Formula  Space group  Functional  Result
scandium(III) bromide  C2/m, #12  r2SCAN + SOC  valence-band spin splitting 0.00 meV; linear-in-k valence-band spin-splitting parameter 0.00 eV Å; spin-splitting energy ΔE (CB) 0.00 meV; linear spin-splitting coefficient of the conduction band 0.00 eV Å
Sr2GaSbSe5  Cmc2_1, #36  r2SCAN + SOC  valence-band spin splitting 14 meV; spin-splitting energy ΔE (CB) 0.00 meV; linear spin-splitting coefficient of the conduction band 0.19 eV Å
Mg2TaNi3Bi3  Cc, #9  r2SCAN + SOC  valence-band spin splitting 55 meV; linear-in-k valence-band spin-splitting parameter 0.48 eV Å; spin-splitting energy ΔE (CB) 18 meV
KLi2LaCl6  R3  r2SCAN + SOC  valence-band spin splitting 11 meV; linear-in-k valence-band spin-splitting parameter 0.10 eV Å; spin-splitting energy ΔE (CB) 8 meV
NaLiAs2S4  P1, #1  r2SCAN + SOC  valence-band spin splitting 19 meV; spin-splitting energy ΔE (CB) 8 meV
C18H14N2  Pc, #7  r2SCAN + SOC  valence-band spin splitting 0.00 meV; spin-splitting energy ΔE (CB) 0.00 meV
Zn2(SeO4)(TeO3)  P21  r2SCAN + SOC  valence-band spin splitting 6 meV; linear-in-k valence-band spin-splitting parameter 0.09 eV Å; spin-splitting energy ΔE (CB) 23 meV; linear spin-splitting coefficient of the conduction band 0.23 eV Å
KLiPbCl6  P312  r2SCAN + SOC  valence-band spin splitting 7 meV; spin-splitting energy ΔE (CB) 0.00 meV
BaAgNpO5  C2/c  r2SCAN + SOC  valence-band spin splitting 0.00 meV; linear-in-k valence-band spin-splitting parameter 0.00 eV Å; spin-splitting energy ΔE (CB) 0.00 meV; linear spin-splitting coefficient of the conduction band 0.00 eV Å
Ba4TiSn3Si12O36  P312, #149  r2SCAN + SOC  valence-band spin splitting 5 meV; spin-splitting energy ΔE (CB) 0.00 meV
Ac3O4I  P4/mmm, #123  r2SCAN + SOC  valence-band spin splitting 0.00 meV; linear-in-k valence-band spin-splitting parameter 0.00 eV Å; spin-splitting energy ΔE (CB) 0.00 meV; linear spin-splitting coefficient of the conduction band 0.00 eV Å
CsCO2N5  C2/c, #15  r2SCAN + SOC  valence-band spin splitting 0.00 meV; linear-in-k valence-band spin-splitting parameter 0.00 eV Å; spin-splitting energy ΔE (CB) 0.00 meV; linear spin-splitting coefficient of the conduction band 0.00 eV Å
K3OsN3  Cmcm  r2SCAN + SOC  valence-band spin splitting 0.00 meV; linear-in-k valence-band spin-splitting parameter 0.00 eV Å; spin-splitting energy ΔE (CB) 0.00 meV; linear spin-splitting coefficient of the conduction band 0.00 eV Å
Ba4As2O  P2_1/m, #11  r2SCAN + SOC  valence-band spin splitting 0.00 meV; linear-in-k valence-band spin-splitting parameter 0.00 eV Å; spin-splitting energy ΔE (CB) 0.00 meV; linear spin-splitting coefficient of the conduction band 0.00 eV Å
germanium(II) bromide  P2_1/c, #14  r2SCAN + SOC  valence-band spin splitting 0.00 meV; linear-in-k valence-band spin-splitting parameter 0.00 eV Å; spin-splitting energy ΔE (CB) 0.00 meV; linear spin-splitting coefficient of the conduction band 0.00 eV Å
Yb4Mg3H14  P-62m, #189  r2SCAN + SOC  valence-band spin splitting 3 meV; linear-in-k valence-band spin-splitting parameter 0.05 eV Å; spin-splitting energy ΔE (CB) 0.00 meV
La3NbO7  Cmcm, #63  r2SCAN + SOC  valence-band spin splitting 0.00 meV; linear-in-k valence-band spin-splitting parameter 0.00 eV Å; spin-splitting energy ΔE (CB) 0.00 meV; linear spin-splitting coefficient of the conduction band 0.00 eV Å
TlHfSe2F  P2_1/m, #11  r2SCAN + SOC  valence-band spin splitting 0.00 meV; linear-in-k valence-band spin-splitting parameter 0.00 eV Å; spin-splitting energy ΔE (CB) 0.00 meV; linear spin-splitting coefficient of the conduction band 0.00 eV Å
Bi3InSe6  P2_1/m, #11  r2SCAN + SOC  valence-band spin splitting 0.00 meV; linear-in-k valence-band spin-splitting parameter 0.00 eV Å; spin-splitting energy ΔE (CB) 0.00 meV; linear spin-splitting coefficient of the conduction band 0.00 eV Å
CsAuBr2  R-3m, #166  r2SCAN + SOC  valence-band spin splitting 0.00 meV; linear-in-k valence-band spin-splitting parameter 0.00 eV Å; spin-splitting energy ΔE (CB) 0.00 meV; linear spin-splitting coefficient of the conduction band 0.00 eV Å
C12H13NOS  P2_1, #4  r2SCAN + SOC  valence-band spin splitting 9 meV; spin-splitting energy ΔE (CB) 0.00 meV
Na4O(CO3)  P1, #1  r2SCAN + SOC  valence-band spin splitting 0.00 meV; spin-splitting energy ΔE (CB) 0.00 meV
Cs6Br5Cl  C2/m, #12  r2SCAN + SOC  valence-band spin splitting 0.00 meV; linear-in-k valence-band spin-splitting parameter 0.00 eV Å; spin-splitting energy ΔE (CB) 0.00 meV; linear spin-splitting coefficient of the conduction band 0.00 eV Å
Pb4AtBr7  P3m1  r2SCAN + SOC  valence-band spin splitting 0.00 meV; spin-splitting energy ΔE (CB) 0.00 meV; linear spin-splitting coefficient of the conduction band 0.08 eV Å